{"formula": "AlBN₂", "sg": "#8", "case": "-1.6% biaxial strain parallel to (100)", "xc": "DFT (LDA)", "E_strained − E_unstrained [meV per atom]": 7.724, "mean in-plane stress (negative in compression) [GPa]": -8.775}
{"formula": "AuCuSn₂ intermetallic", "sg": "#146", "case": "-1% biaxial strain parallel to (0001)", "xc": "PET-OMAD-S (machine-learned potential)", "E_strained − E_unstrained [meV per atom]": 1.752, "mean in-plane stress (negative in compression) [GPa]": -1.394}
{"formula": "In₂Sb₂S₃Te₂Se", "case": "sheet, in the unit cell of Bi₂Sb₂S₃Te₂Se", "xc": "DFT-PBEsol", "average nearest-neighbour interatomic distance [Å]": 2.618, "thickness d from the bottommost to the topmost atom [Å]": 6.850, "mean distance d_avg of the 5 nearest atoms from the In site [Å]": 2.700}
{"formula": "barium zirconium tin oxide (Ba₂ZrSnO₆)", "sg": "#225", "case": "in the unit cell of Ba₂TiSnO₆", "xc": "DFT-PBEsol", "remark": "without LO-TO splitting", "maximum zone-center phonon frequency (no LO-TO splitting) [1/cm]": 870}
{"formula": "WMo₂ intermetallic", "sg": "#164", "case": "-1% biaxial strain parallel to (0001)", "xc": "DFT-PBEsol", "DOS within ~0.2 eV of EF [states/eV per atom]": 0.555, "average band velocity magnitude at EF [10⁵ m/s]": 7.688, "mean in-plane stress (negative in compression) [GPa]": -4.562}
{"formula": "Sn2Si3Ge5", "sg": "Imm2", "case": "+1.5% uniaxial strain along [010]", "xc": "DFT-PBEsol", "V/N [A^3/atom]": 24}
{"formula": "Ru₂NiAl₃ intermetallic", "sg": "#65", "case": "+0.75% biaxial strain parallel to (001)", "xc": "DFT-PBEsol", "E_strained − E_unstrained [meV per atom]": 1.619, "mean in-plane stress (negative in compression) [GPa]": 2.838}
{"formula": "TaZnB4", "sg": "Pmmm", "xc": "MACE-MPA-0 (machine-learned potential)", "remark": "doubtful: it relaxed to a cell whose proportions differ from the given one's by over 8%", "V/N [A^3/atom]": 9}
{"formula": "MgZnO2", "sg": "P-4m2", "xc": "DFT-PBEsol", "remark": "without LO-TO splitting", "maximum zone-center phonon frequency (no LO-TO splitting) [1/cm]": 531}
{"formula": "W2MoN3", "sg": "Imm2", "case": "+2.4% biaxial strain in the (001) plane", "xc": "DFT-r2SCAN", "unit cell dimension a [Å]": 2.929, "length of lattice vector b [Å]": 17.69, "unit cell dimension c [Å]": 4.881, "theoretical density [g/cm^3]": 13.28, "average nearest-neighbour interatomic distance [Å]": 2.171, "shortest W nearest-neighbour distance [Å]": 2.147}
{"formula": "BaPbHf2O6", "sg": "Pmm2", "xc": "DFT-PBEsol", "calculated bandgap [eV]": 3.5}
{"formula": "Na₄TiP₂O₉", "sg": "#67", "case": "-1% [001] uniaxial strain", "xc": "DFT-r2SCAN", "E_strained − E_unstrained [meV per atom]": 0.334, "σ (uniaxial, tension positive) [GPa]": -0.835}
{"formula": "cadmium mercury zinc telluride (CdHgZn₃Te₅)", "sg": "#8", "case": "67% unlike-species pairs, Cm ordering", "xc": "DFT-PBE", "remark": "doubtful: it includes the strain energy of another functional's geometry", "energy relative to the Cm ordering with 33% unlike pairs [meV per atom]": -0.099}
{"formula": "Cd3ZnS4", "sg": "P3m1", "case": "+2.4% biaxial strain in the (0001) plane, other dimensions held", "xc": "DFT-PBE", "electron effective mass m* [m₀]": 0.12}
{"formula": "GeSiCSn", "sg": "#160", "xc": "rev-vdW-DF2", "V/N [A^3/atom]": 18}
{"formula": "Pb₂Si₃C₃Sn₂", "sg": "#156", "xc": "r²SCAN+rVV10", "DOS within ~0.2 eV of EF [states/eV per atom]": 0.299}